Calculated properties

harmonic transition-state theory on rev-vdW-DF2 gives the reaction CH2CHO* → CH2CO* + H* on Ru(0001) (remark: this method missed its lab check on barriers) a base-10 logarithm of the forward reaction rate constant in s⁻¹ at 200 °C of 12.1, a base-10 logarithm of the forward reaction rate constant in s⁻¹ at 300 °C of 12.3, a base-10 logarithm of the forward reaction rate constant in s⁻¹ at 400 °C of 12.5 and a 300 °C reverse rate constant per site at unit coverages, log10(k/s⁻¹) of 8.6.

harmonic transition-state theory on rev-vdW-DF2 predicts that the reaction CH3O* → CH3* + O* on Mo(110) (remark: this method missed its lab check on barriers; a stray imaginary mode, so a lower structure may lie near) has a base-10 logarithm of the forward reaction rate constant in s⁻¹ at 200 °C of 2.1, a base-10 logarithm of the forward reaction rate constant in s⁻¹ at 300 °C of 4.2, a base-10 logarithm of the forward reaction rate constant in s⁻¹ at 400 °C of 5.7 and a 300 °C reverse rate constant per site at unit coverages, log10(k/s⁻¹) of -9.7.